First-principles data

transition-state theory on r2SCAN+rVV10 predicts that tricarbonyl(trimethylenemethane)ruthenium adsorbed on a full inhibitor layer of acetone (bound by acetone → C3H5O* + ½ H2; 3.4 per nm²), less one molecule per cell, on bare TiN(100) slab (surface cell area 1.78 nm²) (remark: not checked against measurements; with estimated vibrations) has a Arrhenius activation energy of molecular desorption (250 °C) of 0.91 eV, a log10 of the prefactor of molecular desorption in s⁻¹ (250 °C) of 19.7, a log10 of the rate constant of molecular desorption in s⁻¹ (150 °C) of 8.8, a log10 of the rate constant of molecular desorption in s⁻¹ (250 °C) of 10.9 and a log10 of the rate constant of molecular desorption in s⁻¹ (350 °C) of 12.3.
ωB97M-V//r2SCAN+rVV10 predicts that HfCl4 adsorbed on a full inhibitor layer of octylphosphonic acid (bound by OctPO3H2 + OH* → PC8H17O3* + H* + H2O; 5.0 per nm²), less one molecule per cell, on amorphous HfO2 with 6.7×10¹⁴ OH/cm² (surface cell area 1.19 nm²) (remark: not checked against measurements; includes a rearrangement of the surface; one patch of a glass that a learned potential made; the reference layer relaxed to a lower form) has a molecular adsorption energy (negative if bound) of -1.90 eV.